compound & space group & system & theory & remark & result \\
\hline
Cu & Fm-3m & silver diffusion by exchange with a vacancy, occupying the Cu lattice site, associated with a missing Cu atom & r²SCAN & not checked against measurements & migration barrier in all three dimensions 0.80 eV; highest saddle-point energy for solute jumps, relative to the most stable solute–vacancy pair 0.64 eV; solute–vacancy binding enthalpy at 0 K (positive when the pair is bound) 0.16 eV \\
NbN & P-6m2 & Si migration by the interstitial mechanism & optB86b-vdW on r²SCAN geometries & not checked against measurements & activation energy for migration within the (001) plane 1.82 eV; upper bound on the 3D migration barrier 2.80 eV; transition-state solution energy of Si, highest saddle, vs. elemental bulk Si 10.02 eV \\